With transition-state theory on optB88-vdW//r²SCAN+rVV10 (no better than guessing on published processes), we obtain for the initial uptake of tetrakis(dimethylamido)hafnium after the inhibitor bis(dimethylamino)dimethylsilane (100 Pa; a layer with a one-molecule gap in each cell wherever it stays) on bare TiN(100) surface versus an amorphous HfO2 surface with 6.7 OH per nm² (10 Pa precursor partial pressure) (remark: r2SCAN+rVV10 missed its lab check on sticking probabilities; first steps on ideal surfaces, not a film's selectivity; one patch of a glass that a learned potential made; this approach missed its lab check on selectivity; uptake on HfO2 may be too high; uptake on TiN(100) may be too high) a log10 of the uptake rate on TiN(100) over that on HfO2 (150 °C) of 0.0, a log10 of the uptake rate on TiN(100) over that on HfO2 (250 °C) of 0.0 and a log10 of the uptake rate on TiN(100) over that on HfO2 (350 °C) of 0.0.